Simulation summary

La6MnTe2 (space group P-62m, hexagonal) | r2SCAN+rVV10 | net magnetization: 0.0 μ_B/atom
CuWO3F2 (space group P2_1/m, monoclinic) | DFT (r2SCAN) | energy separation to the next valence band of the same spin: 0.00 eV
CdFe(SO4)2 (space group C2/m) | r2SCAN+U | energy above the convex hull: 0.0 meV/atom | ρ: 4.04 g/cm3
Ca3Cu2Ga7 (space group R-3m) | DFT (r2SCAN) | 3d orbital population per Cu atom (occupied states): 9.7 | centroid of the occupied Cu 3d PDOS (E_F = 0): -3.46 eV | 4s orbital population per Ga atom (occupied states): 1.2 | centroid of the occupied Ga 4s PDOS (E_F = 0): -6.37 eV | 4p orbital population per Ga atom (occupied states): 2.5 | centroid of the occupied Ga 4p PDOS (E_F = 0): -3.20 eV